First-principles data

- Ba2BiVO6 (Cmc21, #36), (130) surface plane: r²SCAN E_vac − E_VBM 4.6 eV
- LiPr2TaO6 (P21/c, #14), (10-1) surface plane: r²SCAN (remark: 4f levels left out) E_vac − E_VBM 5.7 eV